{"compound": "In₄SSe₂Te₃", "space_group": "#8", "system": "germanium replacing indium (next to 5 Te), 1 of 12 replaced", "method": "HSE06+D3(BJ)", "remark": "doubtful: the cells may differ in a second way, such as a distortion that only some of them made, so their differences needn't come from the stated change", "DOS within ~0.4 eV of EF [states/eV per atom]": 0.208}
{"compound": "Co₂HfCSi", "space_group": "#63", "system": "neutral hafnium-on-cobalt antisite defect, 30-atom supercell", "method": "HSE", "DOS within ~0.4 eV of EF [states/eV per atom]": 0.417}
{"compound": "Nb₁₃Au₃", "space_group": "#38", "system": "neutral gold-on-niobium antisite defect (site 2 of 7), 32-atom supercell", "method": "MS1", "DOS within ~0.4 eV of EF [states/eV per atom]": 0.831}
{"compound": "Zr₃TiN₄", "space_group": "#12", "system": "oxygen replacing nitrogen (next to 2 Ti and 4 Zr), 6.25% O-doped", "method": "HSE12s", "DOS within ~0.4 eV of EF [states/eV per atom]": 0.304}
{"compound": "Ti₂Ir₂Co₂ZnGa", "space_group": "#115", "method": "r2SCAN+rVV10", "DOS within ~0.4 eV of EF [states/eV per atom]": 0.349, "spin polarization near the Fermi level [%]": 49.92, "highest spin magnetic moment among all atomic sites [μ_B]": 1.112}
{"compound": "ZrPd₉Sb₂", "space_group": "#123", "system": "neutral vacancy on the palladium sublattice (site 1 of 4), 24-atom supercell", "method": "GGA-PBEsol", "DOS within ~0.4 eV of EF [states/eV per atom]": 0.478}
{"compound": "Rh₂PtIn", "space_group": "#139", "method": "r2SCAN+rVV10+SOC", "DOS within ~0.4 eV of EF [states/eV per atom]": 1.005}
{"compound": "IrPd3Zn4", "space_group": "P4/mmm", "method": "r²SCAN", "DOS within ~0.4 eV of EF [states/eV per atom]": 0.270}
{"compound": "laitakarite (Bi₄Se₂S)", "method": "r²SCAN", "DOS within ~0.4 eV of EF [states/eV per atom]": 0.133}
{"compound": "Ta₃Nb₂VC₆", "space_group": "#156", "method": "HSE", "DOS within ~0.4 eV of EF [states/eV per atom]": 0.279}
{"compound": "MnNi2O4", "space_group": "Fd-3m", "method": "MS2", "DOS within ~0.4 eV of EF [states/eV per atom]": 0.408, "spin polarization near the Fermi level [%]": 100, "highest spin magnetic moment among all atomic sites [μ_B]": 3.586}
{"compound": "Y₆BiO₁₂", "space_group": "#148", "system": "sulfur replacing oxygen (3-fold site), 4.17% S-doped", "method": "AM05", "DOS within ~0.4 eV of EF [states/eV per atom]": 0.009}
{"compound": "Sc₃HfZn₄", "space_group": "#123", "method": "LDA", "DOS within ~0.4 eV of EF [states/eV per atom]": 0.824}
{"compound": "Cu₈Si₃Ge", "space_group": "#107", "method": "HSE", "DOS within ~0.4 eV of EF [states/eV per atom]": 0.248}
{"compound": "SnGe₃", "space_group": "#122", "system": "gallium replacing tin, 1 of 8 replaced", "method": "vdW-DF-C09", "DOS within ~0.4 eV of EF [states/eV per atom]": 0.133}
{"compound": "Zr2NiAu3Al2", "space_group": "P3m1", "system": "neutral C interstitial, 32-atom cell", "method": "HSE", "DOS within ~0.4 eV of EF [states/eV per atom]": 0.303}
{"compound": "Y₆ZnTe₃S₂", "space_group": "#12", "system": "iodine replacing tellurium (site 1 of 2), 1 of 9 replaced", "method": "HISS", "DOS within ~0.4 eV of EF [states/eV per atom]": 0.321}
{"compound": "ZrCoZn4", "space_group": "Pmma", "method": "LDA", "DOS within ~0.4 eV of EF [states/eV per atom]": 0.515}
{"compound": "IrNiSi", "space_group": "#216", "system": "zinc replacing silicon, 1 of 8 replaced", "method": "LDA", "DOS within ~0.4 eV of EF [states/eV per atom]": 0.537}
{"compound": "Pt2CuAl", "space_group": "I4/mmm", "system": "Sn substituting for Al, 1 in 8", "method": "r2SCAN+D3(BJ)+SOC", "DOS within ~0.4 eV of EF [states/eV per atom]": 0.242}
{"compound": "Sn₃Ge₅Si₄", "space_group": "#6", "system": "boron replacing silicon (next to 3 Ge and 1 Si), 6.25% B-doped", "method": "SG4", "DOS within ~0.4 eV of EF [states/eV per atom]": 0.110}
{"compound": "Zr₂BiAs", "space_group": "#194", "system": "lead replacing bismuth, 1 of 8 replaced", "method": "LDA", "DOS within ~0.4 eV of EF [states/eV per atom]": 0.442}
{"compound": "D03 Cu₃Al", "system": "cadmium replacing aluminum, 1 of 8 replaced", "method": "GGA-PBEsol", "DOS within ~0.4 eV of EF [states/eV per atom]": 0.272}
{"compound": "MgTiRh₄Zn₂", "space_group": "#123", "system": "aluminum replacing zinc (site 1 of 2), 1 of 8 replaced", "method": "WC", "DOS within ~0.4 eV of EF [states/eV per atom]": 0.379}